According to ωB97M-V/C-PCM//B3LYP-D4, the Si–O cleavage reaction Si(OSiH3)(CH3)2–OSiH3 + HF + H3PO4 in water (cluster model of low-k OSG) (3 more waters included explicitly, 1 mol dm⁻³ etchant with its components already associated, proceeds associatively) (remark: this method missed its lab check; the change with temperature is unreliable) has a per-bond log10 TST rate (rate in s⁻¹) for 1 M preassociated etchant at T = 80 °C of -2.7 and a per-bond log10 TST rate (rate in s⁻¹) for 1 M preassociated etchant at T = 160 °C of -1.8.

At the LC-ωPBE-D3(BJ)/SMD//B3LYP-D4 level, aqueous H2O2 oxidation of the Si-C bond in a Si(OH)F2-CH3 cluster representing low-k SiCOH (1 M etchant, +3 explicit H2O, multi-step oxidation) (remark: this method missed its lab check; the change with temperature is unreliable) shows a decadic logarithm of the Eyring–Polanyi rate per bond in s⁻¹ at 80 °C with etchant at 1 mol dm⁻³ of -13.6.

According to PBE0-D3(BJ)/SMD//B3LYP-D4, Sc–O bond cleavage in Sc(OH)F(H2O)-OSc(OH)2(H2O) (a cluster model of Sc2O3) by H3PO4 in aqueous solution (3 additional explicit waters, etchant concentration 1 mol/L, via initial coordination of the entering group to the metal) (remark: this method missed its lab check; the change with temperature is unreliable; the metal has fewer neighbors than in many solids, so may react far more easily than its film; the metal may hold too few waters; ωB97M-V's barriers on metals are below measured ones; forms with a further bridge, which can be much lower, were left out) has a decadic logarithm of the Eyring–Polanyi rate per bond in s⁻¹ at 80 °C with etchant at 1 mol dm⁻³ of 5.4 and a decadic logarithm of the Eyring–Polanyi rate per bond in s⁻¹ at 160 °C with etchant at 1 mol dm⁻³ of 6.7.

According to ωB97M-V/C-PCM//B3LYP-D4, the Si–N bond-breaking reaction in the etching of SiCN by aqueous HF2⁻ with NH4⁺, modeled by the Si(CH2SiH3)(OH)2-NHSiH3 cluster (3 more waters included explicitly, 1 mol dm⁻³ etchant with its components already associated, proceeds associatively) (remark: this method missed its lab check; the change with temperature is unreliable; ωB97M-V's Si-N barriers are far below those from measured etch rates) has a per-bond log10 TST rate (rate in s⁻¹) for 1 M preassociated etchant at T = 80 °C of 1.0.

According to ωB97M-V/C-PCM//B3LYP-D4, acid hydrolysis of the B-O bond in B(OH)2-OSi(OH)3 (a borosilicate glass cluster model) with H3O⁺ in aqueous solution (plus 4 explicit H2O, etchant conc. 1 M, proceeding associatively) (remark: this method missed its lab check; the change with temperature is unreliable; probably too high, as the hydronium must stay beside the bond) has a decadic logarithm of the Eyring–Polanyi rate per bond in s⁻¹ at 80 °C with etchant at 1 mol dm⁻³ of 0.6 and a decadic logarithm of the Eyring–Polanyi rate per bond in s⁻¹ at 160 °C with etchant at 1 mol dm⁻³ of 0.9.

According to ωB97M-V/C-PCM//B3LYP-D4, the reaction of the OH⁻ anion with GeH2(SiH3)–SiH3 (model compound for SiGe) that cleaves the Ge–Si linkage in water (adduct-free direct pathway, 1 M etchant, 6 added explicit waters) (remark: this method missed its lab check; the change with temperature is unreliable; ωB97M-V's barriers for Ge and SiGe are far above those from measured etch rates) has a decadic logarithm of the Eyring–Polanyi rate per bond in s⁻¹ at 80 °C with etchant at 1 mol dm⁻³ of -6.5.

According to ωB97M-V/C-PCM//B3LYP-D4, rupture of the Si–N linkage of Si(CH3)(OH)2-NHSiH3 (a molecular model of SiCN) on attack by HF together with H3PO4 in water (3 more waters included explicitly, 1 mol dm⁻³ etchant with its components already associated, proceeds associatively) (remark: this method missed its lab check; the change with temperature is unreliable; ωB97M-V's Si-N barriers are far below those from measured etch rates) has a per-bond log10 TST rate (rate in s⁻¹) for 1 M preassociated etchant at T = 80 °C of 5.9 and a per-bond log10 TST rate (rate in s⁻¹) for 1 M preassociated etchant at T = 160 °C of 5.1.

According to LC-ωPBE-D3(BJ)/SMD//B3LYP-D4, the aqueous oxidation of the Ge-H bond of GeH2(SiH3)-H (a cluster model of SiGe) by H2O2 with F⁻ (3 further explicit waters, etchant at 1 mol/L, its parts already together, one-step oxidation) (remark: this method missed its lab check; the change with temperature is unreliable; B3LYP-D4 and ωB97M-V disagree, so the saddle may be misplaced; ωB97M-V's barriers for Ge and SiGe are far above those from measured etch rates) has a per-bond log10 TST rate (rate in s⁻¹) for 1 M preassociated etchant at T = 80 °C of -16.3.

At the ωB97M-V/C-PCM//B3LYP-D4 level, aqueous Si-O scission with F⁻ as the etching species (Si(OSiH3)F2-OSiH3 cluster for SiO2) (no extra explicit waters, [etchant] = 1 mol/L, by an associative mechanism) (remark: this method missed its lab check; the change with temperature is unreliable; rough, as its top isn't a saddle; with so few waters the barrier may be far off) shows a decadic logarithm of the Eyring–Polanyi rate per bond in s⁻¹ at 80 °C with etchant at 1 mol dm⁻³ of -7.5.

According to DLPNO-CCSD(T)/CBS//B3LYP-D4 plus ωB97M-V/SMD solvation, the aqueous cleavage of the Si-Si bond of Si(OH)3-SiH2PH2 (a cluster model of phosphorus-doped silicon) by F⁻ (plus 3 explicit H2O, etchant conc. 1 M, proceeding associatively) (remark: this method missed its lab check; the change with temperature is unreliable) has a decadic logarithm of the Eyring–Polanyi rate per bond in s⁻¹ at 80 °C with etchant at 1 mol dm⁻³ of 4.7.

At the PBE0-D3(BJ)/SMD//B3LYP-D4 level, the wet-etch scission of the Si-N bond in the silicon oxynitride cluster Si(OSiH3)2(NH2)-NHSiH3 by 2 × HF (3 more waters included explicitly, 1 mol dm⁻³ etchant with its components already associated, proceeds associatively) (remark: this method missed its lab check; the change with temperature is unreliable; probably overstates the barrier, as another protonated group would leave first; rough, as its top isn't a saddle; ωB97M-V's Si-N barriers are far below those from measured etch rates) shows a per-bond log10 TST rate (rate in s⁻¹) for 1 M preassociated etchant at T = 80 °C of 9.1.

At the r²SCAN-D4/SMD//B3LYP-D4 level, Si–Si bond breaking by F⁻ attack on Si(SiH3)F2-SiH3 in water (cluster model for Si) (plus 4 explicit H2O, etchant conc. 1 M, proceeding associatively) (remark: this method missed its lab check; the change with temperature is unreliable) shows a decadic logarithm of the Eyring–Polanyi rate per bond in s⁻¹ at 80 °C with etchant at 1 mol dm⁻³ of 4.1.

According to LC-ωPBE-D3(BJ)/SMD//B3LYP-D4, peroxyacetic acid oxidation of the Ge-Ge bond in GeH(GeH3)(SiH3)-GeH3, a cluster model of SiGe, in water (microsolvated by 3 additional waters, 1 mol/L etchant, concerted oxidation) (remark: this method missed its lab check; B3LYP-D4 and ωB97M-V disagree, so the saddle may be misplaced; ωB97M-V's barriers for Ge and SiGe are far above those from measured etch rates) has a decadic logarithm of the Eyring–Polanyi rate per bond in s⁻¹ at 25 °C with etchant at 1 mol dm⁻³ of -18.1.

According to DLPNO-CCSD(T)/CBS//B3LYP-D4 plus ωB97M-V/SMD solvation, Si–H oxidation in Si(SiH3)3–H (Si cluster model) by H2O2(aq) (1 M etchant, +2 explicit H2O, multi-step oxidation) (remark: this method missed its lab check; the change with temperature is unreliable) has a decadic logarithm of the Eyring–Polanyi rate per bond in s⁻¹ at 80 °C with etchant at 1 mol dm⁻³ of -9.7.

According to PBE0-D3(BJ)/SMD//B3LYP-D4, Ge–H bond oxidation in GeH3-H by aqueous H2SO5 (+3 explicit H2O, [preassociated etchant] = 1 M, one-step oxidation) (remark: this method missed its lab check; the change with temperature is unreliable; B3LYP-D4 and ωB97M-V disagree, so the saddle may be misplaced; ωB97M-V's barriers for Ge and SiGe are far above those from measured etch rates) has a per-bond log10 TST rate (rate in s⁻¹) for 1 M preassociated etchant at T = 80 °C of -2.5 and a per-bond log10 TST rate (rate in s⁻¹) for 1 M preassociated etchant at T = 130 °C of -1.4.

According to PBE0-D3(BJ)/SMD//B3LYP-D4, the Si–Ge bond-breaking reaction in the etching of SiGe by aqueous OH⁻ with N(CH3)4⁺, modeled by the SiH(GeH3)(OH)-GeH3 cluster (3 more waters included explicitly, 1 mol dm⁻³ etchant with its components already associated, proceeds associatively) (remark: this method missed its lab check; the change with temperature is unreliable; ωB97M-V's barriers for Ge and SiGe are far above those from measured etch rates) has a per-bond log10 TST rate (rate in s⁻¹) for 1 M preassociated etchant at T = 80 °C of 3.0.